Simulation summary

Compound, Case, Method, Net spin on all the C atoms [electrons], Net spin on all the Ni atoms [electrons], Net spin on all the Si atoms [electrons]
4H-SiC, "Ni-on-Si substitution, polytype 4H, defect charge -2, total spin 1, occupying the hexagonal silicon lattice site, point group close to C3v", PBEsol on HSE06 geometries, 0.71, 1.12, 0.17